{"compound": "SrPtGa6", "space_group": "P4/mmm", "method": "r2SCAN", "formation energy [eV per atom]": -0.56}
{"compound": "A15 trimolybdenum silicide", "system": "(001) in-plane biaxial strain of +1.5%", "method": "PBEsol", "reflectance at 589 nm [%]": 56.72, "refractive index at 589 nm": 4.171, "extinction coefficient at 589 nm": 3.436, "refractive index at 193 nm": 1.658, "extinction coefficient at 193 nm": 2.693}
{"compound": "yttrium gold silicide (YAuSi)", "space_group": "P63/mmc, hexagonal", "method": "PBEsol", "remark": "without LO-TO splitting", "highest zone-center phonon frequency [cm⁻¹]": 329}
{"compound": "lead tin telluride (PbSnTe2)", "space_group": "Amm2, orthorhombic", "method": "rev-vdW-DF2", "formation energy [eV per atom]": -0.31}
{"compound": "Hf4SnS3Se7", "space_group": "P3m1, trigonal", "system": "under uniaxial strain of +1.6% in the [1-100] direction, other dimensions fixed", "method": "HSE06+D3", "mean distance to the nearest neighbour [Å]": 2.619, "shortest distance from S to its first shell of neighbours [Å]": 2.544, "longest distance from S to its first shell of neighbours [Å]": 2.604}
{"compound": "C4H10Se", "space_group": "P1, triclinic", "system": "(010) in-plane biaxial strain of +0.5%", "method": "rVV10", "remark": "doubtful", "mean electron effective mass [electron masses]": 0.93}
{"compound": "La2GeCl2", "space_group": "R-3m, rhombohedral", "method": "rev-vdW-DF2", "mean electron effective mass [electron masses]": 0.35}
{"compound": "SrAu5Zn", "space_group": "I-4m2", "system": "at 2.5 GPa", "method": "r2SCAN", "volume [Å³ per atom]": 19.2}
{"compound": "AlB2-type CrB2", "space_group": "P6/mmm", "method": "HSE06", "net magnetic moment [μB per atom]": 0.77}
{"compound": "LaFAt2", "space_group": "R3m", "method": "PET-MAD-S 1.6+D3(BJ) (machine-learned potential)", "volume [Å³ per atom]": 32.4}
{"compound": "Zn2CdHg4STe6", "space_group": "Cm, monoclinic", "method": "r2SCAN", "lattice constant a [Å]": 14.90, "lattice constant b [Å]": 4.472, "lattice constant c [Å]": 13.41, "density [g/cm³]": 6.883, "mean distance to the nearest neighbour [Å]": 2.666, "β of the conventional cell [°]": 95.60}
{"compound": "Ni-Ag-Cu-Al compound Ni3AgCu2Al2", "space_group": "Pmmm, orthorhombic", "method": "HSE06", "formation energy [eV per atom]": -0.27}
{"compound": "Hg8SeS3Te4", "space_group": "C2, monoclinic", "method": "r2SCAN-L", "remark": "doubtful: it includes the strain energy of another functional's geometry", "formation energy [eV per atom]": -0.13}
{"compound": "rhombohedral boron nitride", "system": "under 3 GPa pressure", "method": "HSE06", "mean electron effective mass [electron masses]": 0.45}
{"compound": "palladium nickel tin germanide (Pd2Ni2SnGe)", "space_group": "C2/m, monoclinic", "method": "PBEsol", "volume [Å³ per atom]": 14.5}
{"compound": "monoclinic AgCNS", "method": "GW (G₀W₀@r2SCAN)", "computed smallest direct gap [eV]": 4.087}